DFT results

SCAN+rVV10 predicts that La2Au3GaAl4 in C222 has a density of states within about 0.4 eV of the Fermi level of 0.424 states/eV per atom.

r2SCAN+rVV10+SOC predicts that a neutral Ga-on-Ca antisite (14-fold site) in Ca5MgGa2 in Fmmm (pure-element reservoirs, 32-atom supercell) has a formation energy of 0.14 eV.

DD-RSH-CAM predicts that a neutral Sr self-interstitial in Sr2V2O7 in P-1 (44-atom supercell) has a theoretical widest gap near the Fermi level of 5.334 eV, a theoretical gap between filled and empty levels of 5.334 eV, a net spin moment of the cell of 2 μB and a largest spin moment on one atom of 0.818 μB.

PET-OMat-S (machine-learned potential) predicts that Cu incorporated on the Ag sublattice in AgInSe2 in R-3m (1 out of 7) has a substitution energy of 0.38 eV.

LDA gives YAg9Bi2 in C2/m a density of states within about 0.4 eV of the Fermi level of 0.440 states/eV per atom.

PBEsol predicts that MgSbSe2I in C2/m has a transverse speed of sound in a polycrystal of 1.984 km/s and an elastic Debye temperature of 218.8 K.

r2SCAN gives Ga incorporated on the Sn sublattice in Zr5ZnSn3 in P63/mcm (1 out of 12) a lattice constant a of 8.645 Å, a lattice constant c of 5.888 Å, a mean distance from the doped site to its 9 nearest neighbours of 2.977 Å and a change in volume per atom of -0.693 %.

r2SCAN predicts that Ti2NiAl in I4/mmm has a density of states within about 0.2 eV of the Fermi level of 1.028 states/eV per atom.